## ZnWN₂ (space group P6₃mc)
DFT (r2SCAN) results
formation energy per atom: -0.44 eV/atom

## Sn₃Si₅GeC₃ (space group Cm)
DFT (PBEsol) results
formation energy per atom: 0.39 eV/atom